Simulation summary

Hf3SiC (No. 63) was studied in r²SCAN, where its density ρ equals 11.65 g/cm^3, its ΔE vs. competing phases equals 40 meV per atom, its cohesive energy of the solid equals 7.14 eV/atom and its density of states at the Fermi level equals 0.47 per eV per atom.

Within r²SCAN, In2NbTi3C2 (No. 156) is found to have a bulk modulus of 148 GPa.

Within r2SCAN, harmonic, VTiB3 (No. 63) is found to have a maximum phonon wavenumber at the r2SCAN level of 905 cm-1, a DFT (r2SCAN) frequency of the lowest-lying period-doubling lattice mode (imaginary taken as negative) of 112 cm-1, an edge wavenumber ratio ν_high/ν_low for the first gap in the r2SCAN lattice vibration spectrum (1 in the absence of a gap) of 1.21 and a harmonic vibrational heat capacity per unit volume at 298 K calculated with r2SCAN of 2.898 MJ/(m³·K).

Au2CuCsS2 (No. 12) was studied in HSE06, where its theoretical band-gap energy equals 2.41 eV.

Within DD-r2SCANH with spin-orbit coupling, BiHSe2O6 (No. 9) is found to have an offset of the lowest direct gap above the band gap computed with DD-r²SCANH of 0.19 eV.

Within r²SCAN, a (100) slab of Ti10SrK2O22 (No. 8) is found to have a γ_surf of 0.88 J/m^2.

Within HSE06, ordered InSb0.5P0.5 (No. 122) is found to have a magnetization M of 0.00 Bohr magnetons per atom.

ULi3O4 (No. 139) was studied in r2SCAN+U, where its theoretical smallest valence-to-conduction band separation at the same k-point equals 2.32 eV.

NbHfNa3Si3O12 (No. 9) was studied in HSE06, where its theoretical smallest valence-to-conduction band separation at the same k-point equals 4.97 eV and its density ρ equals 3.84 g/cm^3.

Cu3KAs2 (No. 12) was studied in r2SCAN+rVV10, where its E_form equals -0.22 eV/atom.

Within r²SCAN, a (02-21) slab of Fe8MnTa3 (No. 160) is found to have a γ_surf of 2.85 J/m^2.

Ga4CdAs4S (No. 160) was studied in TASK, where its theoretical min. direct gap minus E_g (TASK mGGA) equals 0.00 eV.

B20 RuGe was studied in Boltzmann equation in r2SCAN, where its relative coherence contribution to the lattice thermal conductivity at 300 K (BTE, r2SCAN) equals 1.71 %, its ratio of maximum to minimum directional lattice thermal conductivity at 300 K from the Boltzmann transport equation with the r2SCAN functional equals 1.00, its lattice thermal conductivity along the least conductive direction at 300 K (BTE, r2SCAN) equals 8.95 W m-1 K-1, its average phonon broadening relative to mode frequency at 300 K from the BTE with the r2SCAN functional equals 0.71 % and its Tr(κ_L)/3 (r2SCAN, T = 300 K) equals 8.95 W m-1 K-1.

BeSnAsP (Cc) was studied in HSE06, where its theoretical smallest valence-to-conduction band separation at the same k-point equals 1.54 eV, its theoretical SOC-corrected band gap equals 1.33 eV, its density ρ equals 4.65 g/cm^3 and its ΔE vs. competing phases equals 10 meV per atom.

half-Heusler SnPtTi was studied in r²SCAN, where its E_form equals -0.94 eV/atom.

A (10-13) slab of Ru2Sc3Li (No. 164) was studied in r²SCAN, where its γ_surf equals 1.47 J/m^2.

Within r2SCAN+rVV10, CdBa2Se3 (No. 62) is found to have a density ρ of 5.56 g/cm^3, a ΔE vs. competing phases of -30 meV per atom and a cohesive energy of the solid of 4.18 eV/atom.

Within r²SCAN, Zn2PN3 (No. 36) is found to have a Debye-averaged speed of sound of 4.89 km s⁻¹, a maximum sound velocity over all directions of 8.31 km s⁻¹, a minimum sound velocity over all directions of 4.11 km s⁻¹, a polycrystalline acoustic impedance of 42.5 MRayl and an amorphous limit of the lattice thermal conductivity at 300 K from the Cahill model of 1.45 W m-1 K-1.

Ti3GaO (Pm-3m) was studied in GGA-PBEsol (remark: the magnetic order is undecided), where its site magnetic moment (max.) equals 0.20 Bohr magnetons, its volume magnetization μ_0M equals 0.19 T, its Fermi-level spin polarization magnitude equals 19 % and its ferromagnetic stabilization energy relative to the lowest competing magnetic order equals 3 meV per magnetic atom.

Pd12TaY3 (No. 123) was studied in the Boltzmann equation for a metal (r2SCAN, scaled by Ziman's formula, with PBEsol's spin-orbit correction), where its r2SCAN Ziman electron-phonon resistivity at 77 K, SOC-corrected where applicable equals 1.56 μΩ cm.

Within r2SCAN+rVV10, Sc3Se3S (No. 221) is found to have an E_form of -1.94 eV/atom.

NaCeMo2O8 (I-4) was studied in r2SCAN+U, where its E_form equals -2.53 eV/atom.

zircon-type ScPO4 (I41/amd) (temperature: 300, grain: 20) was studied in GGA-PBEsol, where its lattice thermal conductivity κ_l parallel to c at T = 300 K from Boltzmann transport calculations with the PBEsol functional equals 21.15 W m-1 K-1.

SrAs2S4 (No. 1) was studied in r2SCAN+rVV10, where its modulus of elasticity in shear equals 10 GPa and its Young modulus equals 26 GPa.